Calculated properties

| Crystal | Space group | Case | Functional | Remark | Result |
|---|---|---|---|---|---|
| amorphous In-Ga-Zn-O (In:Ga:Zn = 1:3:2) | - | O atom (bonded to 2 Ga and 1 Zn; 4.00 Å from the defect) at interstitial H (charge -1; as H on metal; nearest metals Zn at 1.6 Å, Ga at 1.9 Å, Ga at 2.7 Å, Zn at 2.7 Å and Zn at 3.6 Å) | DFT-r2SCAN | such values missed their lab check; a learned potential made the glass; usually not the lowest form at this charge | quadrupole coupling C_Q of ¹⁷O 5.97 MHz; field-gradient asymmetry η 0.42 |
| diamond cubic silicon | Fd3̄m | Zn-Cr pair (Zn_Si–Crᵢ), charge -1, spin 5/2, about C3v symmetry, nucleus: Si with 4 Si at 2.32 to 2.41 Å and 1 Cr at 2.51 Å, 2.51 Å from the atom with the most spin, mean of 3 alike | DD-PBE0 on HSE06 geometries | - | net spin on the atom (in its Voronoi cell) 0.108 electrons |
| ZrO₂ (polar orthorhombic, No. 29) doped with Ba and W on 6.25% and 6.25% of the cation sites respectively | - | stress-free, one quasi-random Zr28Ba2W2O64 cell, uniform polarization reversal through the tetragonal structure | HSE06 on r2SCAN+rVV10 geometries | the tetragonal structure is distorted | computed band gap (at the transition state) 4.17 eV |
| free-standing (010) slab of polar orthorhombic (Pca21) ZrO₂ with 6 cation layers | - | polar axis c, with 2 NH3 taken up on each face per 27 Å² cell | PBEsol on r2SCAN+rVV10 geometries | not checked against measurements; the bare film is only metastable | energy change from the bare film (per NH3 taken up, negative if favorable) -1.171 eV |